Simulation summary

With rev-vdW-DF2, we obtain for Pt substituting for one Ir atom at a depth of 4.4 Å in Ir(111) (remark: this method missed its lab check on pure metals) a formation energy of substitutional Pt on the Ir site (referenced to the elemental solids) of 0.21 eV.

With RPBE, we obtain for Zr-segregated Mo(001)/TiN(001) coincidence interface (areal solute density 1/0.79 nm⁻², commensurate 8:9 surface cells, θ = 45°, ε(TiN) = -0.7%, -0.7%) (remark: the same calculation in r2SCAN missed its lab check; an idealized interface, with no sites tried inside the TiN) a Rice-Wang strengthening energy per solute atom (positive = strengthening, negative = embrittling), solute remaining on the TiN surface of 4.22 eV.